Task: estimate the DFT (r2SCAN) result for silver gallium sulfide in Pna21.
Answer: number of electrons in occupied 4d states per Ag atom 9.8, centroid of the occupied Ag 4d PDOS (E_VBM = 0) -2.78 eV, number of electrons in occupied 4s states per Ga atom 1.0, centroid of the occupied Ga 4s PDOS (E_VBM = 0) -8.02 eV, number of electrons in occupied 4p states per Ga atom 1.7 and number of electrons in occupied 3p states per S atom 4.7

Task: estimate the DFT (r2SCAN) result for YBS3O12 in C2/c.
Answer: hole mass parallel to the c-axis 13 mₑ and effective mass of holes in the b direction 42 mₑ

Q: What does DFT (r2SCAN) give for NpNiSi3 in I4mm?
A: The number of electrons in occupied 3p states per Si atom is 2.6 and the barycentre of the filled part of the Si 3p band referenced to the Fermi energy is -4.39 eV.

Q: What does r2SCAN+rVV10 give for C7H6AgNO2 in Pna21?
A: The dE_g/dP is -72.2 meV/GPa, the computed hydrostatic deformation potential of the gap (dE_g/dlnV) is 1.21 eV, the computed volume deformation potential of the minimum direct band gap is 0.90 eV and the incompressibility K is 16.8 GPa.

Q: What does r2SCAN+SOC give for C4H16Cd2O15S in C2/c?
A: The Eg (r2SCAN+SOC) is 5.22 eV.

Q: What does r2SCAN+U give for Ni(NO3)3 in Ima2?
A: The unscreened plasma frequency is 0.96 eV, the rms band velocity at the Fermi level is 2.16 ×10⁵ m/s, the ρ0λ product is 124 ×10⁻¹⁶ Ω m², the minimum unscreened plasma frequency is 0.91 eV, the largest principal value of ωp is 1.02 eV and the ρλ product along the best axis is 108 ×10⁻¹⁶ Ω m².

Task: estimate the r2SCAN shifted to the HSE06 gap result for AcPuO4(OH)2 in P-1.
Answer: n∞ 2.06, electronic dielectric constant 4.24, refractive index at 589 nm 2.13, long-wavelength refractive-index anisotropy 0.390, birefringence Δn at 589 nm 0.436 and Abbe no. 19

Q: What does r2SCAN+U give for CoGeTeO6 in P-31c?
A: The mean Co spin moment together with the spin it induces in its surroundings is 3 μB.

Task: estimate the DFT (r2SCAN) result for LiPaPN in P4/nmm.
Answer: average QTAIM charge of Li 0.85 e, average QTAIM charge of Pa 2.41 e, average QTAIM charge of P -1.76 e and average QTAIM charge of N -1.50 e

Task: estimate the DFT (r2SCAN) result for Fe2HfSb in Fm-3m.
Answer: Fe spin moment magnitude (with SOC) 1.69 μB

Task: estimate the r2SCAN+rVV10 result for Tl3NdAc2Te6 in C2/m.
Answer: energy separation ΔE to the next valence band 0.82 eV

Q: What does r2SCAN+U shifted to the HSE06 gap give for Li4TaVO6 in C2?
A: The n∞ is 1.95, the electronic dielectric constant is 3.81, the refractive index at 589 nm is 1.99, the long-wavelength refractive-index anisotropy is 0.119, the birefringence Δn at 589 nm is 0.135 and the Abbe no. is 33.